First-principles data

Task: estimate the DFT (r2SCAN) result for the hexagonal VCoSi (11-20) surface [P6_3mc, No. 186] (5.8 Å thick film).
Answer: theoretical band gap 0.00 eV

Task: estimate the DFT (r2SCAN) result for the (001) surface of TaAl6 [I4/mmm] (14.3 Å film).
Answer: theoretical band gap 0.00 eV

Q: What does HSE12s give for tetragonal Hf2MnRh [P4/mmm, No. 123]?
A: The density of states within about 0.4 eV of the Fermi level is 0.222 states/eV per atom.

Q: What does hybrid DFT (HSE06) give for the trigonal Li2BaCaP2 (11-20) surface [P-3m1, No. 164] (6.6 Å thick film)?
A: The electron affinity is 2.24 eV.

Q: What does hybrid DFT (HSE06) give for Cl replacing F (Cl_F) (site 2 of 3) in orthorhombic CsY2F7 [Cmmm, No. 65] (1/21 substitution)?
A: The theoretical widest gap near the Fermi level is 8.028 eV and the theoretical gap between filled and empty levels is 8.028 eV.

Task: estimate the DFT-PBEsol result for tetragonal Co5MoSi4 [P4/mmm, No. 123].
Answer: lattice constant a 2.676 Å, lattice constant c 15.08 Å, density 7.730 g/cm³, mean distance to the nearest neighbour 2.379 Å and mean distance from Mo to its 12 nearest neighbours 2.667 Å

Q: What does DFT-PBEsol give for As substituting for S (6-fold site) in RaCrS2 [P4/nmm] (1 in 16)?
A: The density of states within about 0.4 eV of the Fermi level is 0.271 states/eV per atom, the spin polarisation near the Fermi level is 78.48 %, the net spin moment of the cell is 30.87 μB and the largest spin moment on one atom is 3.281 μB.

Task: estimate the DFT-PBEsol result for monoclinic CoNi2Au3Sn6 [C2/m, No. 12].
Answer: bulk modulus 116 GPa

Q: What does DFT (LDA) give for Ba2AgO4 [I4/mmm] (remark: doubtful: it includes the strain energy of another functional's geometry)?
A: The formation energy is -2.03 eV per atom.

Task: estimate the DFT-PBEsol result for rhombohedral BaSr2Si3O9 [R3m, No. 160].
Answer: electron effective mass 0.43 electron masses

Task: estimate the DFT-PBEsol result for L12 TaCo3 [Pm-3m].
Answer: lattice constant a 3.589 Å
When it is measured, a = 3.647 Å (α, Cu3Au type, metastable phase, X-ray diffraction).

Task: estimate the DFT-PBEsol result for the tetragonal Co2Ni3Cu2 (1 0 0) surface [I4mm, No. 107] (6.1 Å thick film).
Answer: work function 4.57 eV

Task: estimate the DFT (r2SCAN) result for the (010) surface of Pb5CdS6 [C2/m] (18.5 Å film).
Answer: electron affinity 3.67 eV

Q: What does DFT (r2SCAN) give for Ru substituting for Ir in Mg2IrInO6 [R3] (1 in 4) (remark: not the ground state)?
A: The lattice constant a is 5.214 Å, the lattice constant c is 14.03 Å, the mean distance from the doped site to its 6 nearest neighbours is 1.968 Å and the change in volume per atom is -0.081 %.

Q: What does HSE12s give for the (110) surface of Fe3AlSi2 [P4/mmm] (3.9 Å film)?
A: The magnetic moment is 1.38 μB per atom.

Task: estimate the hybrid DFT (HSE06) result for the orthorhombic Ti6CO2 (0 0 1) surface [Pnnm, No. 58] (17.8 Å thick film) (remark: doubtful: it includes the strain energy of another functional's geometry).
Answer: surface energy 2.00 J/m²

Task: estimate the hybrid DFT (HSE06) result for S substituting for Se (3-fold site) in a sheet of HfSe3 (1 in 48).
Answer: theoretical widest gap near the Fermi level 1.294 eV and theoretical gap between filled and empty levels 1.294 eV

Task: estimate the r²SCAN+rVV10 result for hexagonal Mg2Ni3In3 [P6_3/mcm, No. 193].
Answer: density of states within about 0.4 eV of the Fermi level 0.357 states/eV per atom

Task: estimate the DFT (r2SCAN) result for orthorhombic Y3AlN [Cmcm, No. 63].
Answer: density of states within about 0.4 eV of the Fermi level 0.660 states/eV per atom

Q: What does DFT (LDA) give for the tetragonal CsReO4 (0 0 1) surface [I4_1/amd, No. 141] (11.0 Å thick film)?
A: The ionization energy is 7.58 eV.

Task: estimate the DFT (r2SCAN) result for cubic SrPbAl2O6 [Fm-3m, No. 225].
Answer: formation energy -2.42 eV per atom

Task: estimate the hybrid DFT (HSE06) result for the hexagonal YbCuSb (11-20) surface [P6_3mc, No. 186] (4.5 Å thick film) (remark: 4f levels left out).
Answer: theoretical smallest direct gap 1.253 eV

Task: estimate the r²SCAN+D3(BJ) result for vanadium replacing Nb in hexagonal Ta2NbMoSe8 [P-6m2, No. 187] (1/4 substitution) (remark: doubtful).
Answer: substitution energy 0.01 eV

Task: estimate the DFT (r2SCAN) result for the γ-MnSe (10-10) surface (7.2 Å thick film) (remark: not the ground state).
Answer: ionization energy 4.79 eV